Calculated properties

[GW (G₀W₀@PBE)] LiBaSb [No. 187]: calculated band gap = 1.12 eV